At the MACE-MPA-0 (machine-learned potential) level, TiMo2 intermetallic in P-3m1, no. 164 shows a formation energy per atom of -0.14 eV per atom.
At the MACE-MPA-0 (machine-learned potential) level, hafnium titanium niobium nitride (HfTiNbN3) in I4mm, no. 107 shows a formation energy per atom of -1.52 eV per atom.